Calculations on the reaction O-ZrI3* + H2O → O-ZrI2(OH)* + HI (co-reactant's ligand exchange; following O-H* + ZrI4 → O-ZrI3* + HI; the grafted Zr is bonded to one O and one OH of the surface) on α-cristobalite SiO2(101) with a single-silanol density of 4.9 nm⁻² (1.63 nm² cell) with r2SCAN+rVV10 (remark: charges from the smooth valence density) yield a net Bader charge of the reacting Zr at the TS of 2.42 e and a net Bader charge of the reacting I at the TS of -0.39 e.